HSE06+D3 predicts that CaMgP2Se3Te3 (space group P1) has a ΔE_mix vs. R3 CaMgP2Se6 and R3 CaMgP2Te6 of 7.951 meV/atom.